formula	space group	functional	result
cubic RbMnF3	-	r²SCAN0	computed Eg 6.79 eV
MnNi2Si	Fm-3m, No. 225	SevenNet-l3i5 (machine-learned potential)	atomic volume 11.5 Å3/atom